First-principles data

DFT-r2SCAN run on AgCl6Li2Mn (P1) finished: maximum atom-resolved spin moment = 3.881 μB